Computed values

A Va(W)⁰ center in ω-WB2 (boron-rich, 48 atoms/cell) was studied in r2SCAN+rVV10 (remark: doubtful: it includes the strain energy of another functional's geometry), where its formation energy equals 1.20 eV.

Within PBE, a (101)-oriented film of Hf2Ge (thickness ≈ 8 Å, Zn substituted for the outermost Hf) is found to have an electron work function of 4.15 eV.

Within PBE0@PBE, the (11-20) TlAlPAs surface in P3m1, No. 156 (film 6.2 angstroms in thickness) is found to have a theoretical min. direct gap of 2.467 eV.

A neutral W vacancy (next to 8 Al and 2 Pt) in W2PtCuAl8 in P4/mmm (24-atom cell) was studied in SCAN, where its average DOS within approximately ±0.4 eV of the Fermi level equals 0.348 states/eV per atom.

MgSn in Pmmn, No. 59 was studied in MACE-MPA-0 (machine-learned potential), where its average volume per atom equals 24.5 Å³/atom.

A Re(Mo) center (site 3 of 3) in ordered W0.25Mo0.75S1.75Se0.25 in P3m1, No. 156 (11.1% Re-doped) was studied in PBE+D3(BJ) (remark: doubtful), where its net μ_spin per cell equals 0.120 μ_B and its maximum site-projected spin moment equals 0.068 μ_B.

matlockite-type BaFCl in P4/nmm was studied in PBE (remark: doubtful: it includes the strain energy of another functional's geometry), where its ΔHf equals -3.30 eV per atom.

the (010) AlBN2 surface in Cm, No. 8 (film 6.8 angstroms in thickness) was studied in optB88-vdW (remark: doubtful: it includes the strain energy of another functional's geometry), where its surface energy equals 1.73 J m-2.

Within SevenNet-0 (machine-learned potential), the (100) surface of Pd2Au3Ag in C2/m (9.3 Å film) is found to have a surface energy of 0.96 J m-2.

ordered Ga0.6Al0.4As0.2Sb0.8 in Cm, No. 8 was studied in PBEsol, where its vL (polycrystal) equals 4.445 km/s, its polycrystalline transverse sound velocity equals 2.535 km/s and its Debye temperature from elastic constants equals 277.8 K.

Within r2SCAN, SrPbHf2Si6O18 in P312, No. 149 is found to have an average volume per atom of 13.6 Å³/atom.

the (111) Ni3In surface in Pm-3m, No. 221 (film 4.3 angstroms in thickness) was studied in PBE, where its net magnetization equals 0.31 Bohr magnetons per atom.